crystal & case & theory & remark & weakening of adsorption relative to the clean surface (positive if weaker) [eV] \\
\hline
BH$_{2}$ adsorbed on the Rh(111) surface with 1.9 preadsorbed acetylacetonate ligands per nm² & 1.57 nm² cell, acac: acetylacetonate & RPBE//rev-vdW-DF2 & the same calculation in rev-vdW-DF2 missed its lab check on clean surfaces; the clean surface's cell may differ in width & 0.19 \\
Mo((CH3)3CN)2(N(CH3)2)2 adsorbed on Mo(321) precovered with 3.0 N(CH3)2 per nm² & 1.67 nm² cell & r2SCAN+rVV10//rev-vdW-DF2 & the same calculation in rev-vdW-DF2 missed its lab check on clean surfaces; the program warned about an electronic state; an adsorbed state may be short-lived; it binds differently on the clean surface & 4.60 \\
atomic O on Cp-precovered Ru(10$\bar{1}$5) (1.8 Cp/nm²) & A = 1.69 nm² & rev-vdW-DF2 & this method missed its lab check on clean surfaces; the clean surface's cell may differ in width & -0.12 \\